First-principles data

With r2SCAN on HSE06 geometries, we obtain for a magnesium–germanium defect pair (Mg_Al–Ge_Al) in wurtzite AlN (charge +1, spin 1/2, about Cs symmetry, nucleus: Al with 4 N at 1.87 to 1.91 Å, 1.91 Å from the atom with the most spin) an e²qQ/h of ²⁷Al of 4.83 MHz and a Voronoi atomic spin population ρ of -0.003 electrons.
Calculations on Rh on Al's site in alpha-Al2O3 (R-3c) (charge -3, spin 1/2, about C1 symmetry, nucleus: Al with 6 O at 1.77 to 2.04 Å, 3.02 Å from the atom with the most spin) with r2SCAN on HSE06 geometries (remark: this charge is never the stable one) yield an e²qQ/h of ²⁷Al of -6.87 MHz and a Voronoi atomic spin population ρ of 0.001 electrons.